Computed values

We ran LAK on r²SCAN geometries on a Zn atom (bonded to 5 O; 3.88 Å from the defect) at an O vacancy holding one H (charge -1; as H on metal; the missing O was bonded to 1 In, 1 Ga and 2 Zn; nearest metals Ga at 1.7 Å, Zn at 2.0 Å, Zn at 2.4 Å, In at 3.1 Å and Ga at 3.2 Å) in amorphous InGaZnO4 (a-InGaZnO4) (remark: such values missed their lab check; a learned potential made the glass; it may ionize in a larger cell; metals trap two of the electrons, and in HSE06 such forms are almost never as stable as charge +1) and found that its electric quadrupole interaction constant C_Q(⁶⁷Zn) is 8.5 MHz.